Ru(dmpd)2 adsorbed on Ru(0001) precovered with 0.6 dmpd per nm², 1.59 nm² cell, dmpd: 2,4-dimethylpentadienyl by rev-vdW-DF2 (remark: this method missed its lab check on clean surfaces) → adsorption energy ΔE_ads (exothermic negative) -1.23 eV, ΔΔE_ads vs. clean surface (positive = weaker binding) 0.22 eV
Co(EtCp)2 adsorbed on Si-terminated CoSi2(111) precovered with 5.4 Cl per nm², 1.49 nm² cell by RPBE//rev-vdW-DF2 (remark: the same calculation in rev-vdW-DF2 missed its lab check on clean surfaces; includes a transfer of charge that depends on the cell, and is probably overstated) → adsorption energy ΔE_ads (exothermic negative) -1.55 eV, ΔΔE_ads vs. clean surface (positive = weaker binding) -0.98 eV
RhCl3 adsorbed on Rh(111) precovered with 5.0 C2H5 per nm², 1.01 nm² cell by rev-vdW-DF2 (remark: this method missed its lab check on clean surfaces; an adsorbed state may be short-lived; it may split as it lands) → adsorption energy ΔE_ads (exothermic negative) -3.81 eV, ΔΔE_ads vs. clean surface (positive = weaker binding) 1.11 eV
Mo(C₆H₆)₂ adsorbed on Si(100)-(2×1) with one OH and one H per dimer, all OH on the same side of the row, coverage 0.85 per nm², intact by HSE06-D3//r2SCAN+rVV10 (remark: not checked against measurements; the surface is metastable, as it has a lower form) → adsorbate binding energy Eb (more negative = stronger binding) -0.93 eV
atomic F adsorbed on Al/Cu-terminated η2-CuAl(001) (axes b < c < a) by r2SCAN+rVV10//rev-vdW-DF2 (remark: the same calculation in rev-vdW-DF2 missed its lab check) → adsorption energy ΔE_ads (exothermic negative) -5.66 eV, E_f (vs. HF(g), H₂(g)) -1.99 eV
GaMe3 adsorbed on bare amorphous HfO2, coverage 0.84 per nm², intact by rev-vdW-DF2//r2SCAN+rVV10 (remark: not checked against measurements; one small patch, and a learned potential made the glass) → adsorbate binding energy Eb (more negative = stronger binding) -1.45 eV
cyclo[CH2CH2CH2CHCH] adsorbed on Mo/N-terminated β-Mo2N(001) by optB88-vdW//rev-vdW-DF2 (remark: the same calculation in rev-vdW-DF2 missed its lab check) → adsorption energy ΔE_ads (exothermic negative) -1.65 eV, E_f (vs. CH₄(g), H₂(g)) 3.15 eV
Co(Me-amd)2 adsorbed on Co/Si-terminated CoSi(100) precovered with 14.1 Si per nm², 1.56 nm² cell, Me-amd: N,N'-dimethylacetamidinate by rev-vdW-DF2 (remark: this method missed its lab check on clean surfaces; the surface itself rearranges) → adsorption energy ΔE_ads (exothermic negative) -4.01 eV
AlCl3 adsorbed on Al-terminated RuAl(100) precovered with 1.9 chd per nm², 1.61 nm² cell, chd: 1,3-cyclohexadiene by RPBE//rev-vdW-DF2 (remark: the same calculation in rev-vdW-DF2 missed its lab check on clean surfaces) → adsorption energy ΔE_ads (exothermic negative) -1.40 eV
SiH₃N(CH₃)₂ adsorbed on Ni/Si-terminated NiSi(111) precovered with 1.9 dmap per nm², 1.54 nm² cell, dmap: 1-dimethylamino-2-propoxide by rev-vdW-DF2 (remark: this method missed its lab check on clean surfaces; an adsorbed state may be short-lived; the layer has a lower arrangement that the search missed) → adsorption energy ΔE_ads (exothermic negative) -1.00 eV
CH₃CH(CH₃)OH* on Cl-precovered Ir(111), 7.8 Cl nm⁻², 1.03 nm² cell by optB88-vdW//rev-vdW-DF2 (remark: the same calculation in rev-vdW-DF2 missed its lab check on clean surfaces; the layer rearranges into a higher form than its reference, and a lower one may exist; the search may have missed a lower arrangement of the layer) → adsorption energy ΔE_ads (exothermic negative) -0.66 eV, ΔΔE_ads vs. clean surface (positive = weaker binding) 0.26 eV
H₂/Al₃Ta(110) (Al-terminated, Al precoverage 17.2 nm⁻²), 1.4 nm² cell by RPBE//rev-vdW-DF2 (remark: the same calculation in rev-vdW-DF2 missed its lab check on clean surfaces; a stray imaginary mode, so a lower structure may lie near) → adsorption energy ΔE_ads (exothermic negative) 0.01 eV, ΔΔE_ads vs. clean surface (positive = weaker binding) 0.00 eV
adsorbed AlI on RhAl(110) (mixed Al/Rh termination, O precoverage 8.9 nm⁻²), 1.01 nm² cell by r2SCAN+rVV10//rev-vdW-DF2 (remark: the same calculation in rev-vdW-DF2 missed its lab check on clean surfaces; the surface itself rearranges; may include a further rebuilding of the surface) → adsorption energy ΔE_ads (exothermic negative) -4.61 eV, ΔΔE_ads vs. clean surface (positive = weaker binding) -0.99 eV
CH3 adsorbed on Al/Ni-terminated NiAl(110) precovered with 1.2 iPr-amd per nm², 1.64 nm² cell, iPr-amd: N,N'-diisopropylacetamidinate by optB88-vdW//rev-vdW-DF2 (remark: the same calculation in rev-vdW-DF2 missed its lab check on clean surfaces) → adsorption energy ΔE_ads (exothermic negative) -1.52 eV
SiH₂Cl₂/GaSb(110) adsorption system with a bare substrate, coverage 0.63 per nm², intact by HSE06-D3//r2SCAN+rVV10 (remark: the same calculation in r2SCAN+rVV10 missed its lab check; at best metastable, as a reacted form is lower in r2SCAN+rVV10) → adsorbate binding energy Eb (more negative = stronger binding) -0.66 eV
Br adatom on Br-precovered (8.6 per nm²), Al-terminated Al₃Ti(110), 1.4 nm² cell by RPBE//rev-vdW-DF2 (remark: the same calculation in rev-vdW-DF2 missed its lab check on clean surfaces; the surface itself rearranges; the layer rearranges into a lower form than its reference; an adsorbed state may be short-lived; the layer has a lower arrangement that the search missed; may include a further rebuilding of the surface) → adsorption energy ΔE_ads (exothermic negative) -0.88 eV, ΔΔE_ads vs. clean surface (positive = weaker binding) 1.96 eV
WF₆ adsorbed on GaN(0001) with 3/4 ML F (three F per four top Ga atoms), coverage 0.95 per nm², intact by r2SCAN+rVV10 (remark: not checked against measurements; the slab has an unscreened polarization field; a bond of the surface opens) → adsorbate binding energy Eb (more negative = stronger binding) -1.35 eV
SiMe2(NMe2)2 adsorbed on fluorinated anatase TiO2(101), with 5.2 terminal F and 5.2 bridging F per nm², coverage 0.86 per nm², intact by RPBE-D3//r2SCAN+rVV10 (remark: not checked against measurements; the gap nearly closes, so it's sensitive to the cell and method) → adsorbate binding energy Eb (more negative = stronger binding) -1.07 eV
BCl3 adsorbed on hydroxylated tetragonal SrTiO3(001), SrO-ended, with 3.3 OH that bridge two Sr and 3.3 lattice OH per nm², coverage 0.83 per nm², intact by r2SCAN+rVV10 (remark: not checked against measurements; the real surface's reconstruction is left out; the surface is metastable, as it has a lower form; at best metastable, as a reacted form is lower in r2SCAN+rVV10; a bond of the surface opens) → adsorbate binding energy Eb (more negative = stronger binding) -3.31 eV
MoF₆/AlN(10-10) adsorption system with a bare substrate, coverage 1.08 per nm², intact by r2SCAN+rVV10 (remark: not checked against measurements; the program warned about an electronic state; the gap nearly closes, so it's sensitive to the cell and method; at best metastable, as a reacted form is lower in r2SCAN+rVV10) → adsorbate binding energy Eb (more negative = stronger binding) -2.84 eV
adsorbed SiH₄ on the silicon-terminated (10-12) surface of TaSi₂ already bearing 7.9 CH₃O per square nanometer, 1.53 nm² cell by rev-vdW-DF2 (remark: this method missed its lab check on clean surfaces; the surface itself rearranges; the layer rearranges into a lower form than its reference; an adsorbed state may be short-lived; it may split as it lands; the layer has a lower arrangement that the search missed; the search may have missed a lower arrangement of the layer; may include a further rebuilding of the surface) → adsorption energy ΔE_ads (exothermic negative) -0.20 eV
diethylzinc on bare GaP(110), coverage 0.80 per nm², intact by r2SCAN+rVV10 (remark: this method missed its lab check; at best metastable, as a reacted form is lower in r2SCAN+rVV10) → adsorbate binding energy Eb (more negative = stronger binding) -1.16 eV
AlCl3 adsorbed on Al-terminated γ-TiAl(110) precovered with 17.5 Al per nm², 1.37 nm² cell by RPBE//rev-vdW-DF2 (remark: the same calculation in rev-vdW-DF2 missed its lab check on clean surfaces) → adsorption energy ΔE_ads (exothermic negative) -0.74 eV, ΔΔE_ads vs. clean surface (positive = weaker binding) 0.49 eV
SiH3(NMe2) adsorbed on GaAs(100)-(2×2), ending in As dimers with one H each, coverage 0.78 per nm², intact by ωB97M-V//r2SCAN+rVV10 (remark: not checked against measurements) → adsorbate binding energy Eb (more negative = stronger binding) -0.55 eV
MoOCl/Mo₃Si(110) (Si-terminated, Si precoverage 14.8 nm⁻²), 1.35 nm² cell by r2SCAN+rVV10//rev-vdW-DF2 (remark: the same calculation in rev-vdW-DF2 missed its lab check on clean surfaces; an adsorbed state may be short-lived; the layer has a lower arrangement that the search missed) → adsorption energy ΔE_ads (exothermic negative) -5.21 eV, ΔΔE_ads vs. clean surface (positive = weaker binding) -0.11 eV
WOCl₄ on Si-terminated tetragonal WSi₂(112) with 7.2 preadsorbed H atoms per nm², 1.24 nm² cell by optB88-vdW//rev-vdW-DF2 (remark: the same calculation in rev-vdW-DF2 missed its lab check on clean surfaces; the layer rearranges into a higher form than its reference, and a lower one may exist) → adsorption energy ΔE_ads (exothermic negative) -1.63 eV
W(CO)₆/a-Al₂O₃ (7.2 F nm⁻²), coverage 0.90 per nm², intact by ωB97M-V//r2SCAN+rVV10 (remark: not checked against measurements; one small patch, and a learned potential made the glass; the surface is metastable, as it has a lower form) → adsorbate binding energy Eb (more negative = stronger binding) -0.99 eV
NO(ads) on PhEt/Mo(110) (PhEt coverage 1.7 nm⁻²), 1.75 nm² cell, PhEt: ethylbenzene by optB88-vdW//rev-vdW-DF2 (remark: the same calculation in rev-vdW-DF2 missed its lab check on clean surfaces; the search may have missed a lower arrangement of the layer) → adsorption energy ΔE_ads (exothermic negative) -3.90 eV
hexafluorobutadiene adsorbed on bare θ-TaN(0001), ending in Ta, coverage 1.12 per nm², intact by vdW-DF2 (remark: the same calculation in r2SCAN+rVV10 missed its lab check; the surface is metastable, as it has a lower form; at best metastable, as a reacted form is lower in r2SCAN+rVV10) → adsorbate binding energy Eb (more negative = stronger binding) -0.39 eV
Al(CH3)3 adsorbed on Al-terminated θ-CuAl2(001) precovered with 1.1 iPr-amd per nm², 1.83 nm² cell, iPr-amd: N,N'-diisopropylacetamidinate by rev-vdW-DF2 (remark: this method missed its lab check on clean surfaces) → adsorption energy ΔE_ads (exothermic negative) -0.99 eV
CH3C(O)CHCCH2 adsorbed on Si-terminated IrSi(011) (axes b < a < c) precovered with 2.5 OH per nm², 1.57 nm² cell by optB88-vdW//rev-vdW-DF2 (remark: the same calculation in rev-vdW-DF2 missed its lab check on clean surfaces) → adsorption energy ΔE_ads (exothermic negative) -2.89 eV, ΔΔE_ads vs. clean surface (positive = weaker binding) -0.04 eV
CH3 adsorbed on Ru/Si-terminated CsCl-type RuSi(110) precovered with 3.1 PF3 per nm², 0.97 nm² cell by rev-vdW-DF2 (remark: this method missed its lab check on clean surfaces) → adsorption energy ΔE_ads (exothermic negative) -1.79 eV, ΔΔE_ads vs. clean surface (positive = weaker binding) 0.05 eV